First-principles data

Bi3 La1 [I4/mmm] | r²SCAN+rVV10 | optical absorption per unit volume of a small spherical particle in water between 400 and 700 nm: 17 μm²/μm³ | optical absorption per unit volume of a small spherical particle in water between 700 and 1350 nm: 3.5 μm²/μm³